First-principles data

Zn2Cu9Ge (P4/mmm, no. 123) by MS-B86bl → electronic density of states near the Fermi level (within about 0.4 eV) 0.290 states/eV per atom
Y8C3NS4 (R-3m, no. 166), phosphorus substituting for sulfur (site 2 of 2), 1 in 8 by HSE → electronic density of states near the Fermi level (within about 0.4 eV) 0.087 states/eV per atom
A15 Mo3Si (Pm-3n) by r²SCAN-L → electronic density of states near the Fermi level (within about 0.4 eV) 0.489 states/eV per atom
Al3Cu2Sc (P6/mmm, no. 191), neutral vacancy on the copper sublattice, 36-atom cell by OFR2 → electronic density of states near the Fermi level (within about 0.4 eV) 0.306 states/eV per atom